Simulation summary

Calculations on the reaction Ru(Me-amd)2(CO)2* → Ru(CH3NC(CH3)NCH2)(Me-amd)(CO)2* + H* on Ru(10-15) precovered with 5.9 NH per nm² (1.69 nm² cell, Me-amd: N,N'-dimethylacetamidinate) with harmonic transition-state theory on RPBE//rev-vdW-DF2 (remark: the layer rearranges into a higher form than its reference, and a lower one may exist; the search may have missed a lower arrangement of the layer; may be too fast, as any rise to the separated fragments isn't counted) yield a log10 of the reaction probability per collision from the gas (300 °C, if the layer doesn't block it) of -28.9.